Simulation summary

1. PbSnTe2 [P4/mmm, tetragonal]: LDA elastic constant C44 16.76 GPa, Poisson's ratio (Hill average) 0.243, longitudinal speed of sound in a polycrystal 3.479 km/s, transverse speed of sound in a polycrystal 2.027 km/s, elastic Debye temperature 211.1 K [measured: Pb0.50Sn0.50Te (alloy, NaCl structure, Fm-3m): Debye temperature 181.7 K (from elastic constants, from room-temperature elastic constants)]
2. CuFe3Ni3 [R3m, rhombohedral]: SevenNet-0 (machine-learned potential) elastic constant C44 31.62 GPa, Poisson's ratio (Hill average) 0.376, longitudinal speed of sound in a polycrystal 4.814 km/s, transverse speed of sound in a polycrystal 2.145 km/s, elastic Debye temperature 324.6 K
3. In2Ga5N7 [R3m]: GFN1-xTB (tight binding) elastic constant C44 38.86 GPa, Poisson's ratio (Hill average) 0.292, Vickers hardness (empirical estimate) 6.706 GPa, longitudinal speed of sound in a polycrystal 5.132 km/s, transverse speed of sound in a polycrystal 2.780 km/s, elastic Debye temperature 383.6 K
4. KLiZnS2 [I-4m2], on the lattice of RbLiZnS2: PET-MAD-S 1.6 (machine-learned potential) elastic constant C44 3.94 GPa, Poisson's ratio (Hill average) 0.284
5. GaBiTe2 [R-3m, rhombohedral]: LDA elastic constant C44 53.38 GPa, Poisson's ratio (Hill average) 0.210, longitudinal speed of sound in a polycrystal 3.432 km/s, transverse speed of sound in a polycrystal 2.078 km/s, elastic Debye temperature 221.5 K
6. Hf5In2Sn [I4/mmm, tetragonal]: SevenNet-l3i5 (machine-learned potential) elastic constant C44 34.89 GPa, Poisson's ratio (Hill average) 0.377, longitudinal speed of sound in a polycrystal 3.355 km/s, transverse speed of sound in a polycrystal 1.493 km/s, elastic Debye temperature 179.3 K
7. FrCrTe2 [R-3m, rhombohedral]: PBEsol elastic constant C44 23.01 GPa, largest spin moment on one atom 3.171 μB, Poisson's ratio (Hill average) 0.256, longitudinal speed of sound in a polycrystal 3.057 km/s, transverse speed of sound in a polycrystal 1.751 km/s, elastic Debye temperature 182.9 K
8. Au5NiAs [P4/mmm]: MACE-MPA-0 (machine-learned potential) elastic constant C44 22.01 GPa, highest zone-centre vibration of the computed cell 153.6 cm⁻¹, Poisson's ratio (Hill average) 0.400, longitudinal speed of sound in a polycrystal 2.962 km/s, transverse speed of sound in a polycrystal 1.211 km/s, elastic Debye temperature 154.8 K